At the r2SCAN meta-GGA level, P_In near the pseudomorphic In0.5Ga0.5As/InP(001) heterointerface (interface 1, 3.8 Å into InP, 4×P coordination) (remark: one site in one model; one charge is only metastable; the same calculation in HSE06 missed its lab check) shows a thermodynamic charge transition level ε(+2/+1) referenced to the In0.5Ga0.5As valence band maximum of 0.20 eV, a thermodynamic charge transition level ε(+1/0) referenced to the In0.5Ga0.5As valence band maximum of 0.35 eV and a thermodynamic charge transition level ε(0/-1) referenced to the In0.5Ga0.5As valence band maximum of 0.97 eV. At the r2SCAN meta-GGA level, H_i near the Al2O3/In0.5Ga0.5As(110) interface (0.1 Å into the In0.5Ga0.5As from interface 2, the lower (110) face of In0.5Ga0.5As against Al2O3, bonded to 1 As at charge +1, bonded to 1 Ga at charge -1) (remark: one site in one model; one charge is only metastable; the same calculation in HSE06 missed its lab check) shows a thermodynamic charge transition level ε(0/-1) referenced to the In0.5Ga0.5As valence band maximum of -0.16 eV. According to HISS, an As vacancy near the pseudomorphic In0.5Al0.5As/In0.5Ga0.5As(001) interface (0.7 Å into the In0.5Ga0.5As from interface 1, at a site bonded to 1 Al + 1 Ga + 2 In) (remark: one site in one model; one charge is only metastable; the same calculation in HSE06 missed its lab check) has a thermodynamic charge transition level ε(+3/+1) referenced to the In0.5Ga0.5As valence band maximum of -0.13 eV, a thermodynamic charge transition level ε(+2/+1) referenced to the In0.5Ga0.5As valence band maximum of -0.41 eV, a thermodynamic charge transition level ε(+1/0) referenced to the In0.5Ga0.5As valence band maximum of 0.98 eV, a thermodynamic charge transition level ε(+1/-1) referenced to the In0.5Ga0.5As valence band maximum of 0.98 eV, a thermodynamic charge transition level ε(0/-1) referenced to the In0.5Ga0.5As valence band maximum of 0.98 eV and a thermodynamic charge transition level ε(-1/-2) referenced to the In0.5Ga0.5As valence band maximum of 1.43 eV.